Calculated properties

When Ag₁₆TiGe₇O₂₄ [P1] is calculated with HSE06, the mean atomic volume is 14.8 Å³ per atom. When KZnScS₃ [Cmcm] is calculated with r2SCAN, the mean atomic volume is 22.6 Å³ per atom. When Ca₅MgO₆ [C2/m] is calculated with r2SCAN, the mean atomic volume is 13.0 Å³ per atom. We ran r²SCAN+rVV10 on RbSbS₃ [P2₁] and found that its mean atomic volume is 29.4 Å³ per atom.